Simulation summary

Crystal & System & Theory & Lowest Wiberg bond order from Fe to the ligand's phenolic O & Highest Wiberg bond order from Fe to the ligand's phenolic O & Lowest Wiberg bond order from Fe to water & Highest Wiberg bond order from Fe to water \\
\hline
[Fe(C$_{6}$H$_{4}$O$_{2}$)(H$_{2}$O)$_{4}$] species in an aqueous medium & octahedral, quintet, ligand bound by 2 phenolic O; ligand, in any protonation state: catecholate & ωB97M-V/SMD//B3LYP-D4 with no outer waters & 0.25 & 0.26 & 0.12 & 0.14 \\